Computed values

Calculations on a neutral Sc vacancy (12-fold site) in Sc3Cu6Ga5 (space group C2/m) (28-atom cell, from the pure elements) with MACE-MPA-0 (machine-learned potential) yield a formation energy of 2.5 eV. Calculations on a neutral Te-on-Se antisite in Cd2ZnSeTe2 (space group I-4m2) (30-atom cell, from the pure elements) with GGA-PBEsol yield a formation energy of 0.4 eV. With HSE06 hybrid DFT, we obtain for the neutral Sn vacancy (site 3 of 4) in Sr-Y-Sn compound SrY2Sn9 (space group P4/mmm, tetragonal) (supercell size: 24 atoms, reference: pure elements) (remark: doubtful: it includes the strain energy of another functional's geometry) a formation energy of 0.7 eV. With r2SCAN+D4, we obtain for the neutral Cd vacancy (site 4 of 6) in Cd6ZnS4Se3 (space group R3m, rhombohedral) (supercell size: 42 atoms, reference: pure elements) (remark: doubtful: it includes the strain energy of another functional's geometry) a formation energy of 4.5 eV. With HSE06 hybrid DFT, we obtain for the neutral Ba vacancy in Ba-Rh-Pt-In compound BaRhPtIn2 (space group P4/nmm, tetragonal) (supercell size: 30 atoms, reference: pure elements) (remark: doubtful: it includes the strain energy of another functional's geometry) a formation energy of 3.6 eV. Calculations on neutral N at an interstitial site in titanium silicide Ti3Si2 (space group P4/mbm, tetragonal) (Ti-rich limit, 30-atom supercell) with GGA-PBEsol yield a formation energy of -2.6 eV. Calculations on the neutral Ga vacancy in calcium gallium oxide CaGa2O4 (space group Fd-3m, cubic) (supercell size: 28 atoms, reference: pure elements) with r2SCAN+D3(BJ) yield a formation energy of 9.5 eV. With r2SCAN+SOC, we obtain for the neutral Zr vacancy (12-fold site) in zirconium palladium telluride Zr6PdTe2 (space group P31m, trigonal) (supercell size: 27 atoms, reference: pure elements) (remark: doubtful: it includes the strain energy of another functional's geometry) a formation energy of 2.1 eV. With AM05, we obtain for neutral interstitial C in Sc5CSe4 (space group I4/m, tetragonal) (supercell size: 30 atoms, reference: pure elements) (remark: doubtful: it includes the strain energy of another functional's geometry) a formation energy of -0.6 eV. Calculations on the neutral La vacancy in magnesium lanthanum yttrium nitride MgLa2YN (space group P4/mmm, tetragonal) (supercell size: 30 atoms, reference: pure elements) with GGA-PBEsol yield a formation energy of 2.3 eV. Calculations on the neutral P vacancy in RhAgP2O8 (space group C2/m, monoclinic) (supercell size: 36 atoms, reference: pure elements) with r2SCAN-L (remark: doubtful: it includes the strain energy of another functional's geometry) yield a formation energy of 8.7 eV. With optB88-vdW, we obtain for the neutral O vacancy (3-fold site) in LiAlSi2O6 (space group C222, orthorhombic) (supercell size: 40 atoms, reference: pure elements) (remark: doubtful: it includes the strain energy of another functional's geometry) a formation energy of 5.9 eV. With GGA-PBEsol, we obtain for a neutral O vacancy (site 2 of 5) in CrPO5 (space group Cc) (28-atom cell, from the pure elements) a formation energy of 3.1 eV. With r2SCAN meta-GGA, we obtain for a neutral Ge vacancy (4-fold site) in Ge2TeS2 (space group Cc) (30-atom cell, from the pure elements) a formation energy of 1.1 eV. With vdW-DF-C09, we obtain for a neutral Se vacancy in SnGeSe4 (space group P-42c) (24-atom cell, from the pure elements) (remark: doubtful: it includes the strain energy of another functional's geometry) a formation energy of 1.2 eV. Calculations on the neutral Cu vacancy (site 2 of 3) in Zr-Cu-Al compound ZrCu7Al5 (space group Cm, monoclinic) (supercell size: 26 atoms, reference: pure elements) with HSE06 hybrid DFT (remark: doubtful: it includes the strain energy of another functional's geometry) yield a formation energy of 1.5 eV. With r2SCAN+D3(BJ), we obtain for the neutral K vacancy (site 1 of 2) in ordered KTa0.5Nb0.5O3 (space group Cm, monoclinic) (supercell size: 30 atoms, reference: pure elements) (remark: doubtful: it includes the strain energy of another functional's geometry) a formation energy of 5.3 eV. Calculations on neutral interstitial Br in cesium tin mercury bromide Cs2SnHgBr6 (space group R-3, rhombohedral) (supercell size: 30 atoms, reference: pure elements) with GGA-PBEsol (remark: doubtful) yield a formation energy of 0.0 eV. Calculations on a neutral Rh vacancy (next to 4 Co and 8 Rh) in FeRh4Co (space group Pmmm) (48-atom cell, from the pure elements) with r2SCAN meta-GGA yield a formation energy of 1.7 eV. Calculations on the neutral Cd vacancy in ordered Cd0.25Hg0.75Se0.5Te0.5 (space group R3m, rhombohedral) (supercell size: 32 atoms, reference: pure elements) with HSE06 hybrid DFT (remark: doubtful: it includes the strain energy of another functional's geometry) yield a formation energy of 3.2 eV. Calculations on a neutral As-on-In antisite (site 3 of 4) in In4Al3AsSb6 (space group P1, triclinic) (supercell size: 28 atoms, reference: pure elements) with GGA-PBEsol yield a formation energy of 1.3 eV. With MS1, we obtain for the neutral Te vacancy (site 2 of 3) in scandium telluride Sc5Te8 (space group C2/m, monoclinic) (Sc-rich limit, 26-atom supercell) (remark: doubtful: it includes the strain energy of another functional's geometry) a formation energy of -1.1 eV. With r2SCAN meta-GGA, we obtain for the neutral P vacancy (7-fold site) in calcium magnesium copper phosphide Ca2Mg2CuP3 (space group P6_3/mmc, hexagonal) (supercell size: 48 atoms, reference: pure elements) a formation energy of 4.2 eV. With PET-MAD-S 1.6 (machine-learned potential), we obtain for a neutral Nb-on-V antisite in NbV2Ga2 (space group P4/mbm) (30-atom cell, from the pure elements) a formation energy of -0.3 eV.